r²SCAN gives YTa₂Ga₄ (I4/mmm) a principal EFG component V_zz at the Y site of 6.32 ×10²¹ V/m², an asymmetry parameter of the electric field gradient at Y of 0.00, a principal EFG component V_zz at the Ta site of -27.4 ×10²¹ V/m², an asymmetry parameter of the electric field gradient at Ta of 0.00, an absolute value of eQV_zz/h at the tantalum nucleus of 2100 MHz and a highest NQR transition frequency for Ta of 450 MHz. r2SCAN shifted to the HSE06 gap gives LiCoS2 (P-3m1) a calculated offset of the absorption onset above the band gap of 0.73 eV, a photon energy hν at the 10 per micron onset of direct absorption of 2.54 eV, an absorption coefficient at 589 nm from direct transitions of 0.00 per μm and a theoretical maximum power conversion efficiency of a 0.5 μm thick solar cell from direct absorption of 8.0 %.